Simulation summary

I-doped In2O3 (Ia-3, 4.8×10²⁰ cm⁻³, 1.04% of O sites substituted), neutral dopants in a periodic supercell, undoped r2SCAN lattice parameters / DFT (r2SCAN) (remark: the same calculation in HSE06 missed its lab check) / SOC-induced change in the optical effective mass (undoped host, rigid-band approximation, same electron concentration): 0.0 %